Simulation summary

Mg4ZnO5 (R-3m), -1.6% biaxial strain in the (0001) plane / rigid-ion Morse (force field) / V/N 9.2 A^3/atom
BaCaIr₂Ge₆ (Amm2, no. 38) / r2SCAN / V/N 20.4 A^3/atom
ordered GaAs₀.₂₅Sb₀.₇₅ (Pmm2, no. 25) / PET-OMat-S (machine-learned potential) / V/N 28.4 A^3/atom
Cs₂GeF₂Cl₄ (I4/mmm, no. 139), at 3 GPa / r2SCAN+D3(BJ) / V/N 23.8 A^3/atom
CaZnGa₂Al (I4̄m2, no. 119) / r2SCAN+SOC / V/N 19.1 A^3/atom
Mn₂B₂Si (Cmmm, no. 65), -2.4% biaxial strain in the (001) plane / SCAN+rVV10 / V/N 8.0 A^3/atom
ordered Si₀.₅Ge₀.₅ (P6̄m2, no. 187) / M06-SX / V/N 20.9 A^3/atom
Hg₂SiGePAs₃ (P1, no. 1) / PET-OMat-S (machine-learned potential) / V/N 24.9 A^3/atom